Simulation summary

r2SCAN meta-GGA predicts that MgHf5Ir6 (Immm) has a lattice constant a of 4.372 Å, a lattice constant b of 7.089 Å, a lattice constant c of 13.13 Å, a density of 16.89 g/cm³, a mean distance to the nearest neighbour of 2.788 Å and a shortest distance between two atoms of 2.767 Å. HSE06 hybrid DFT predicts that Ta3Mo5 (100) (I4mm) (11.2 Å thick film) has a calculated band gap of 0.00 eV. HSE06 hybrid DFT gives CoPd4Al5 (110) (P4/mmm) (4.2 Å thick film) a calculated band gap of 0.00 eV. r2SCAN meta-GGA predicts that Hf substituting for Ir in IrAl3 (P63/mmc) (doped with 5.56% hafnium) has a lattice constant a of 4.285 Å, a lattice constant c of 7.806 Å, a mean distance from the doped site to its 11 nearest neighbours of 2.691 Å and a change in volume per atom of 1.501 %.